Calculated properties

InNb3 (P4/mmm, No. 123), neutral niobium vacancy (14-fold site), 32-atom supercell; HSE06; electronic DOS in a window of about ±0.4 eV centered on the Fermi energy: 0.533 states/eV per atom
S3Zr2 (P-31c, No. 163); PBEsol; electronic DOS in a window of about ±0.4 eV centered on the Fermi energy: 0.420 states/eV per atom
MoSi4Ti3 (Cmc21, No. 36), substitutional germanium impurity at the silicon site (site 3 of 3), 6.25% Ge doping; LDA; electronic DOS in a window of about ±0.4 eV centered on the Fermi energy: 0.594 states/eV per atom
S3Ti2 (R-3, No. 148), substitutional cobalt impurity at the titanium site (site 2 of 3), 1 out of 12; HSE06; electronic DOS in a window of about ±0.4 eV centered on the Fermi energy: 0.031 states/eV per atom; degree of spin polarisation around E_F: 15.82 %; largest local spin magnetic moment μ_spin: 2.006 μ_B
Ca2Cu2Sr (P4/mbm, No. 127); PBEsol+SOC; electronic DOS in a window of about ±0.4 eV centered on the Fermi energy: 0.711 states/eV per atom
Al5Hf3HgNb6 (Pmc21, No. 26), distant dopant pair; PBEsol; electronic DOS in a window of about ±0.4 eV centered on the Fermi energy: 0.733 states/eV per atom; pair interaction energy (negative = attractive): -0.024 eV
C8Nb2Si3W3 (P3m1, No. 156), substitutional gallium impurity at the silicon site (site 1 of 3), 16.7% Ga doping; r2SCAN; electronic DOS in a window of about ±0.4 eV centered on the Fermi energy: 0.417 states/eV per atom
B2BaO6Sc (R-3, No. 148), neutral barium vacancy, 40-atom supercell; r²SCAN+D3(BJ)+SOC; electronic DOS in a window of about ±0.4 eV centered on the Fermi energy: 0.508 states/eV per atom
D019 InTi3 (P63/mmc, No. 194); r2SCAN; electronic DOS in a window of about ±0.4 eV centered on the Fermi energy: 1.122 states/eV per atom
AuNiSb (F-43m), Ag substituting for Au, 1 in 8; r2SCAN; electronic DOS in a window of about ±0.4 eV centered on the Fermi energy: 0.534 states/eV per atom
Ni2Si2Tb (I4/mmm, No. 139), substitutional gallium impurity at the silicon site, 1 out of 10; PBEsol; electronic DOS in a window of about ±0.4 eV centered on the Fermi energy: 1.778 states/eV per atom; degree of spin polarisation around E_F: -64.30 %; total spin moment per cell: 30.5 μ_B; largest local spin magnetic moment μ_spin: 5.970 μ_B
LaLuO2 (R-3m, No. 166), neutral lanthanum vacancy, 28-atom supercell; HSE06; electronic DOS in a window of about ±0.4 eV centered on the Fermi energy: 0.209 states/eV per atom
Sc3Pt2Zn9 (C2/m), neutral Pt vacancy, 28-atom cell; r²SCAN+SOC; electronic DOS in a window of about ±0.4 eV centered on the Fermi energy: 0.501 states/eV per atom
BNb2 (Pnnm, No. 58); SG4; electronic DOS in a window of about ±0.4 eV centered on the Fermi energy: 0.755 states/eV per atom
Pd3Se2Tl2 (R-3m, No. 166), neutral thallium vacancy (8-fold site), 28-atom supercell; rev-vdW-DF2; electronic DOS in a window of about ±0.4 eV centered on the Fermi energy: 0.539 states/eV per atom
AlHfPd6 (P4/mmm, No. 123), substitutional nickel impurity at the palladium site (next to 4 Hf and 8 Pd), 1 out of 24; BEEF-vdW; electronic DOS in a window of about ±0.4 eV centered on the Fermi energy: 0.463 states/eV per atom
TiSn2PtS8 (P2/m), neutral S vacancy (next to 1 Pt and 2 Sn), 24-atom cell; r²SCAN+D3(BJ); electronic DOS in a window of about ±0.4 eV centered on the Fermi energy: 0.184 states/eV per atom
Se8TaZr3, 2D form; PBEsol; electronic DOS in a window of about ±0.4 eV centered on the Fermi energy: 0.322 states/eV per atom
A15 Nb3Sn (Pm-3n, No. 223), substitutional gold impurity at the tin site, 1 out of 8; HSE06; electronic DOS in a window of about ±0.4 eV centered on the Fermi energy: 0.881 states/eV per atom
CoGaGe (Pnma, No. 62), substitutional iron impurity at the cobalt site, 1 out of 8; PBEsol; electronic DOS in a window of about ±0.4 eV centered on the Fermi energy: 0.590 states/eV per atom
Zr3TiAs4 (P3m1), neutral Zr vacancy (site 2 of 3), 32-atom cell; r²SCAN+D3(BJ); electronic DOS in a window of about ±0.4 eV centered on the Fermi energy: 0.423 states/eV per atom
NbCo4Cu (F-43m); r2SCAN; electronic DOS in a window of about ±0.4 eV centered on the Fermi energy: 0.967 states/eV per atom; degree of spin polarisation around E_F: -48.59 %; largest local spin magnetic moment μ_spin: 1.683 μ_B
AuNSr6 (C2/m, No. 12), neutral strontium self-interstitial, 32-atom supercell; r2SCAN; electronic DOS in a window of about ±0.4 eV centered on the Fermi energy: 0.737 states/eV per atom
C21Hf2Mo9W10 (P31m, No. 157), pair in the close arrangement; PBEsol; electronic DOS in a window of about ±0.4 eV centered on the Fermi energy: 0.308 states/eV per atom